Calculated properties

rev-vdW-DF2 predicts that the decomposition of chemisorbed or physisorbed Hf(NH3)Br4 to surface-bound Hf(NH3)Br3 and Br on Hf/N-terminated HfN(100) (remark: the program warned about an electronic state) has a r(Hf···Br) of the scissile bond in the transition structure of 3.65 Å, a TS imaginary mode frequency with a frozen slab (absolute value) of 44 cm⁻¹, a total net Bader charge of the adsorbed species in the TS geometry of -1.05 e and a ZPVE correction to the forward barrier height of -0.01 eV.
scalar-relativistic LDA gives an isolated system of one neutral rhodium atom and one neutral iridium atom (zero of energy at infinitely separated atoms, lowest electronic state obtained) (remark: not checked against measurements; lacks spin-orbit coupling, which matters here) a V(r = 1.8 Å) of -2.462 eV, a V(r = 2 Å) of -5.075 eV and a V(r = 2.2 Å) of -5.661 eV.
HSE06 (partly with r2SCAN force constants) + T-matrix and Boltzmann transport gives P on Zn's site in ZnInGaO4 (space group R3m) (ordered model, charge +3, no free-carrier scattering, 1e20 defects/cm³, averaged over directions) (remark: the same calculation in r2SCAN missed its lab check on dopants that give free carriers; the defect's scattering is probably a little low; the real, disordered material conducts heat much less well; probably a little high, from the phonon mesh) a reduction in lattice thermal conductivity at room temperature of 34 % and an additional thermal resistivity at room temperature of 20 m K/kW.
r2SCAN+rVV10 predicts that polar orthorhombic (Pca21) Hf0.5Zr0.5O2 with Mg on 3.12% of the cation sites and compensating vacancies on 1.56% of the O sites (clamped to the polar phase's (111) plane at -3% biaxial strain, in its own lowest orientation, one quasi-random Zr16Hf15MgO63 cell) has an average effective coordination number of Mg of 5.5, an average bond distance of Mg to its bonded neighbors of 2.067 Å, an average effective coordination number of Hf of 6.7, an average bond distance of Hf to its bonded neighbors of 2.106 Å, an average effective coordination number of Zr of 6.7 and an average bond distance of Zr to its bonded neighbors of 2.122 Å.
r2SCAN molecular dynamics predicts that a recoiling O atom in SiO2 (α-quartz type, PKA coordinated by 2 Si, 180-atom supercell, 0 K, recoil direction [-0.78 1 -0.22 -0.16], 89° from the direction to a bonded neighbor, impact parameter 0.8 Å with the O atom 3.5 Å ahead, PKA energy 13.1 eV, single trajectory) has a potential energy increase ΔU with respect to the ideal lattice after 28.66 fs of 10.86 eV, a potential energy increase ΔU with respect to the ideal lattice after 42.33 fs of 10.73 eV, a potential energy increase ΔU with respect to the ideal lattice after 64.83 fs of 11.15 eV, a potential energy increase ΔU with respect to the ideal lattice after 94.82 fs of 10.32 eV, a potential energy increase ΔU with respect to the ideal lattice after 139.79 fs of 10.08 eV and a potential energy increase ΔU with respect to the ideal lattice after 211.04 fs of 9.47 eV.
ωB97X-D3(BJ) predicts that the silylation channel of the gas-phase TaCl5 + SiH2Cl2 reaction leading to Ta(SiHCl2)Cl4 + HCl has a distance between the newly bonded Ta and Si atoms in the first product of 2.55 Å, a Ta–Si Mayer bond order in the first product (new bond) of 0.86, a q_Ta (Hirshfeld, product 1) of 0.46 e, a new H–Cl bond length in the second product of 1.28 Å and a Mayer bond order of the second product's new hydrogen–chlorine bond of 0.99.
GGA-PBEsol predicts that α-PbO2-like TiO2 with 2 Ti → Al and 1 O vacancy per 16-formula-unit cell (lowest-energy config. found, stress σ = 0) (remark: the same calculation in r2SCAN+rVV10 missed its lab check; these methods wrongly put other TiO2 phases below rutile; the α-PbO2-type cell's phonons weren't tested) has an E_rel (rutile reference) of 30.7 meV per formula unit.
transition-state theory on rev-vdW-DF2//r2SCAN+rVV10 (no better than guessing on published processes) predicts that the initial uptake of HfCl4 after the inhibitor butylphosphonic acid (100 Pa; a full layer wherever it stays) on (2×1)-reconstructed Si(100) with each dimer atom capped by a single H compared with amorphous SiO2 bearing 4.1 OH/nm² (p_precursor = 10 Pa) (remark: this method missed its lab check on sticking probabilities; first steps on ideal surfaces, not a film's selectivity; one patch of a glass that a learned potential made; the limits are for a further step that takes 1 s or no time; the slab has a lower form; this approach missed its lab check on selectivity; uptake on SiO2 may be too high) has a lower bound of the common logarithm of the H-terminated Si to SiO2 uptake-rate ratio at T = 150 °C of -19.8, a lower bound of the common logarithm of the H-terminated Si to SiO2 uptake-rate ratio at T = 250 °C of -16.8, a lower bound of the common logarithm of the H-terminated Si to SiO2 uptake-rate ratio at T = 350 °C of -14.8, an upper bound of log₁₀ of the uptake rate on hydrogen-terminated silicon relative to SiO2 at 150 °C of -13.5, an upper bound of log₁₀ of the uptake rate on hydrogen-terminated silicon relative to SiO2 at 250 °C of -11.7 and an upper bound of log₁₀ of the uptake rate on hydrogen-terminated silicon relative to SiO2 at 350 °C of -10.5.
ωB97M-V//ωB97X-D3(BJ) predicts that the gas-phase dissociative electron attachment e⁻ + CH3CF2CH3 → CH3CF2CH2 + H⁻ (parent molecule: 2,2-difluoropropane) (remark: not checked against measurements) has a thermochemical onset at 0 K of 3.68 eV.
r2SCAN meta-GGA gives polar orthorhombic ZrO2 (space group 29) with a cation-site Ti fraction of 6.25% ((001) layer biaxially strained by +1%, one Zr30Ti2O64 quasirandom cell, no configurational averaging) (remark: not checked against measurements) a calculated band gap (counting any defect levels) of 3.5 eV.
r2SCAN+rVV10 gives H2S/r-SnO2(110) (clean) (coverage 0.78 per nm², reacted: split into SH (on Sn) and H (on O), 1 S-H bond opened) a net Bader charge on the adsorbate's original atoms of 0.18 e and a vacuum level shift upon adsorption of -0.20 eV.
HSE06 hybrid DFT gives V_O defect in amorphous In-Zn oxide, In/Zn = 5/1 (mean over samples, E_F = E_c, versus ½O2) (remark: a learned potential made the glass; not checked against measurements) a lowest defect formation energy over all sites, charge state +2 of 1.01 eV and a lowest defect formation energy over all sites, charge state 0 of 2.25 eV.
r2SCAN with spin–orbit coupling + Boltzmann transport with a constant relaxation time predicts that Sn2LaLi (space group Cmcm) (r2SCAN-optimized geometry with lattice parameters c < a < b) (remark: the same calculation in r2SCAN missed its lab check on Hall coefficients for a constant mean free path; so anisotropic that a polycrystal's value can lie far from the mean) has an ordinary Hall coefficient for B ∥ a and ω_cτ ≪ 1 at 295 K (R_H < 0 for electrons) of -18.9 ×10⁻¹⁰ m³/C, an initial slope dρ_H/dB of the ordinary Hall resistivity for B ∥ b at 295 K (negative if electron-like) of 4.31 ×10⁻¹⁰ m³/C, an initial slope dρ_H/dB of the ordinary Hall resistivity at 295 K for B ∥ c (negative if electron-like) of -16.0 ×10⁻¹⁰ m³/C and an orientation-averaged normal Hall coefficient at 295 K (low field, negative for n-type conduction) of -10.2 ×10⁻¹⁰ m³/C.
DD-PBE0 predicts that N_O in amorphous In-Ga-Zn-O (In:Ga:Zn = 3:1:1) (O site originally coordinated by three In at 2.06, 2.06 and 2.17 Å, Fermi level at the CBM, relative to ½N2 and ½O2) (remark: a learned potential made the glass; not checked against measurements, and a related check on crystals missed; a single hole may be bound too weakly; one site in one model) has a charged-state formation energy (q = 0) of 4.26 eV.
r2SCAN+rVV10 gives a free-standing HfO2 slab (parent phase: polar orthorhombic Pca21, orientation: (001), cation layers: 8) (2 adsorbed H2O per face in a 26 Å² cell, negative face given 1 H⁺ taken from the positive face, polar direction c) (remark: not checked against measurements) a vertical distance from cation layer 1 to cation layer 2, counted from the surface with positive bound charge of 2.514 Å, a vertical distance from cation layer 2 to cation layer 3, counted from the surface with positive bound charge of 2.504 Å, a vertical distance from cation layer 3 to cation layer 4, counted from the surface with positive bound charge of 2.512 Å, a vertical distance from cation layer 4 to cation layer 5, counted from the surface with positive bound charge of 2.513 Å, a vertical distance from cation layer 5 to cation layer 6, counted from the surface with positive bound charge of 2.513 Å and a vertical distance from cation layer 6 to cation layer 7, counted from the surface with positive bound charge of 2.521 Å.
vdW-DF2 gives (2,4-dimethylpentadienyl)(ethylcyclopentadienyl)ruthenium adsorbed on Co(0001), with a full layer of H in fcc hollows (coverage 1.19 per nm², intact) (remark: not checked against measurements) an adsorption energy E_ads (negative = exothermic) of -0.87 eV.
r2SCAN+rVV10 gives a parallel bilayer of WSe2 with its upper layer shifted 5/12 of the cell's long diagonal from AbA AbA stacking (at -4% biaxial strain, sites lettered from the bottom, anions in capitals, AbA BcB is at 1/3) (remark: not checked against measurements) an energy measured from that of the AbA BcB registry of 6.73 meV per unit cell, a d_int (distance between the layers' facing atomic planes) of 3.402 Å and an out-of-plane potential difference (top minus bottom, in vacuum) of -21.3 mV.
rev-vdW-DF2 gives gaseous Co(C12H13)2 (C12H13 has SMILES Cc1cc2c(C)ccc(C)[c-]2c1) (from the crystal with space group P-1, 1 formula unit per primitive cell) a magnitude of the molecular dipole of 0.00 D and a mean r(Co–C) of 2.101 Å.
LAK + Landauer transport predicts that Si substituting for Mo at the asymmetric 60° grain boundary (-9 3 4)/(-5 -1 20) in C11b MoSi2 (lowest arrangement found, 3.32 antisite atoms per nm²) (remark: the same calculation in r2SCAN missed its lab check on pure metals' clean boundaries; a lower structure may exist; sensitive to the cell, as the crystal has few channels; may not be converged) has a Sharvin-corrected specific resistance of 37.4 fΩ m², an average probability that an electron coming from the (-9 3 4) grain is reflected of 79.5 %, an average probability that an electron coming from the (-5 -1 20) grain is reflected of 82.1 % and an area-normalised Landauer conductance, G/A of 0.02162 ×10¹⁵ S/m².
RPBE + dilute-defect thermodynamics predicts that a Si_i center in TiSi (space group Pnma) (remark: not checked against measurements) has an effective defect formation energy in the stoichiometric compound at low temperature of 4.04 eV.
transition-state theory on r2SCAN+rVV10 gives the reaction [C5H4N]* + Ru(EtCp)(dmpd) → dmpd* + [C5H4N]Ru(EtCp)* (Ru(EtCp)(dmpd) = (2,4-dimethylpentadienyl)(ethylcyclopentadienyl)ruthenium) at a full inhibitor layer of pyridine (bound by pyridine → C5H4N* + ½ H2; 4.5 per nm²), less one molecule per cell, on clean (100) surface of TiN (cell footprint 1.78 nm², gas pressure set to 10 Pa) (remark: not checked against measurements; a structure isn't fully relaxed; from a constrained structure, not a true saddle; its electronic state is in doubt; the final products' energy is unknown; with estimated vibrations) a log10 of the site-normalized net reaction rate in s⁻¹ at 150 °C, with competing channels neglected of -75.7, a log10 of the site-normalized net reaction rate in s⁻¹ at 250 °C, with competing channels neglected of -61.6 and a log10 of the site-normalized net reaction rate in s⁻¹ at 350 °C, with competing channels neglected of -51.9.
rev-vdW-DF2 gives the band of the bend of CH bonded to three Si (mixed with the antisymmetric Si-C stretch of CH bonded to three Si; 11 modes per cell) on 4H-SiC(000-1) with each surface C atom singly terminated by hydrogen (simulation cell of 1.0 nm²) (remark: not checked against measurements) an I_IR per cell (E ⊥ surface) of 0.0 km/mol.
r2SCAN meta-GGA predicts that the fcc Rh(111) / Mo-terminated A15 Mo3Si(001) junction (listed from the bottom up, matched at 15:4 surface cells, strained by up to 1.4%, each crystal's close-packed rows turned from the last one's by 14°) (remark: this method missed its lab check; an idealized interface; it has moments that may be an artifact) has a work of adhesion between lower rhodium and upper Mo3Si of 5.08 J/m².
r2SCAN meta-GGA gives a Ga atom (bonded to 5 O at 1.91 to 2.09 Å) in a-In–Ga–Zn–O with cation ratio In:Ga:Zn = 2:1:2 (melt-quench model no. 1, without defects) (remark: such values missed their lab check; a learned potential made the glass) a nuclear quadrupole coupling constant C_Q of ⁷¹Ga of -15.6 MHz and an asymmetry η_Q of the quadrupole coupling tensor of 0.34.
r2SCAN meta-GGA predicts that a Na_Zn center in zinc-blende ZnS (space group F-43m) (lowest-energy configuration for each charge state) (remark: not checked against measurements) has an isotropic elastic dipole in charge state -1 with the Fermi level at the VBM (positive for lattice expansion) of 5.5 eV.
r2SCAN meta-GGA gives amorphous indium gallium zinc oxide (In:Ga:Zn = 1:1:4 in atomic ratio) with interstitial hydrogen (156-atom supercell, sample 4, E_F at the CBM, referenced to ½H2) (remark: a learned potential made the glass; not checked against measurements; includes a lasting rearrangement of the glass) a lowest formation energy over all sites for a hydroxyl next to two trapped electrons at charge -1 of -0.52 eV.
HSE06 on r2SCAN geometries gives interstitial Mo in amorphous Zr2Al2O7 (Fermi level in the centre of the gap) (remark: not checked against measurements; a learned potential made the glass) a q of the most stable charge state of 3 e.
rev-vdW-DF2//r2SCAN+rVV10 predicts that the reaction [C4H6O2]H* + RuO4 → [C4H6O2]ORuO2(OH)* at a full inhibitor layer of butanoic acid (bound by nPrCOOH + NH2* → C4H7O2* + NH3; 4.3 per nm²), less one molecule per cell, on amorphous Si3N4 film surface with NH2 and NH site densities of 4.3 and 4.3 nm⁻², respectively (supercell area of 1.16 nm²) (remark: not checked against measurements; its edge-sharing tetrahedra may be unusually reactive; one patch of a glass that a learned potential made; the slab has a lower form) has an E_TS − E(separated reactants) of 0.68 eV, an activation energy from the adsorbed state of 1.07 eV and a ΔE_rxn (separated reactants → adsorbed products) of -0.73 eV.
r2SCAN+rVV10//rev-vdW-DF2 gives CH3CHCH2* on Si-terminated t-WSi2(112) (remark: the same calculation in rev-vdW-DF2 missed its lab check) an E_ads (negative if bound) of -1.54 eV and a formation energy relative to CH4(g) and H2(g) of 1.63 eV.
HSE06 on r2SCAN geometries predicts that an In atom (neighbours O at 2.08, 2.09, 2.09 and 2.11 Å; nearest metal Zn at 2.99 Å; 2.49 Å from the defect) at an O vacancy (charge +1; the missing O was bonded to 1 In and 4 Zn; nearest metals Zn at 2.0 Å, Zn at 2.0 Å, Zn at 2.0 Å, In at 2.5 Å and Zn at 2.7 Å) in indium zinc oxide (amorphous, 1 In per 5 Zn) (remark: not checked against measurements; a learned potential made the glass; it may ionize in a larger cell; this method's Ga and In couplings were 30 to 70% too small in two measured radicals; the isotropic part lacks core polarization; this form is never the stable one in HSE06) has an isotropic hyperfine interaction with the indium-115 nucleus of 109 MHz, a ¹¹⁵In hyperfine interaction along the principal axis of weakest coupling of 102 MHz, an A_mid(¹¹⁵In) (hyperfine principal value of intermediate magnitude) of 103 MHz and a principal ¹¹⁵In hyperfine coupling constant of greatest magnitude of 123 MHz.
optB88-vdW//rev-vdW-DF2 predicts that N2O* dissociation to NO* + N* at the (111) surface of copper (remark: the same calculation in rev-vdW-DF2 missed its lab check) has an energy barrier for the surface reaction from the adsorbed initial state of 1.41 eV and a transition-state energy referenced to the vapour-phase reactant of 1.20 eV.
one-shot HSE06 on r2SCAN+rVV10 orbitals and geometries gives a free-standing (100) film of 6 cation layers cut from monoclinic (P21/c) ZrO2 (with 3 H2O taken up on each face per 28 Å² cell) (remark: not checked against measurements) an E_rel w.r.t. monoclinic P21/c bulk and H2O(g) at 0 K of -69.5 meV per cation.